Calculated properties

r²SCAN+rVV10 run on a-SiO2 with 4.1 surface OH sites per nm², band of the Si-O stretch of OH bonded to Si (mixed with the motion of the slab's own bonds; the higher in wavenumber of 2 such; one mode per cell) at the reacting site before the step O-H* + O-Si(nPr)Cl2* → (O)2Si(nPr)Cl* + HCl (earlier: Si(nPr)Cl3 binds at O-H and loses Cl as HCl), lateral cell size 1.5 nm² (remark: such values missed their lab check in r2SCAN+rVV10; one small patch, and a learned potential made the glass) finished: vibrational frequency in the harmonic approximation = 984 1/cm, ω_harm (D in place of H) = 961 1/cm